PBEsol ΔSCF on r2SCAN+rVV10 geometries gives a C atom (in C2H4O; bonded to 3 H and C) of reacted MeCHO (turned into C3H7O (with CH3 from the slab, on Si)) on α-cristobalite SiO2(101) with OSiMe3 and OH coverages of 2.4 and 2.4 nm⁻² (at a coverage of 0.61/nm²) (remark: not checked against measurements; one of several forms of this termination; other products may be lower) a core-level C 1s binding-energy shift (relative to C bonded to 3 H and C in gaseous MeCHO) of -1.57 eV.